Calculated properties

Task: estimate the HSE06 on r2SCAN geometries result for a Ga atom (bonded to 5 O; to 4 O without the defect; 3.21 Å from the defect) at interstitial H (charge -1; as H on metal; nearest metals Ga at 1.5 Å, Zn at 2.8 Å, Zn at 2.9 Å, Ga at 3.1 Å and Ga at 3.2 Å) in gallium zinc oxide (amorphous, 1 Ga per 1 Zn) (remark: such values missed their lab check; a learned potential made the glass; usually not the lowest form at this charge).
Answer: gallium-71 quadrupolar coupling C_Q -16.3 MHz